First-principles data

Compound & Case & Theory & Remark & Hf 4f7/2 core-level binding energy (CLBE, from the surface's pre-adsorption vacuum level, aligned to one measured peak) [eV] \\
\hline
bare m-HfO2(001) surface & surface Hf atom (bonded to 4 O, and to 2 Cl of the adsorbate; 0.8 Å below the adsorbate-free surface's top heavy atom) beside intact adsorbed HfCl4, adsorption density 0.95 nm⁻² & HSE06 ΔSCF on r2SCAN+rVV10 geometries & its lab check passed, but had no case like this; the surface is metastable, as it has a lower form; partly dissociated, with a bond stretched by over 18%; its calibration, in a metal, may not carry over; a bond of the surface opens; less sure for a transition metal in a compound & 22.41 \\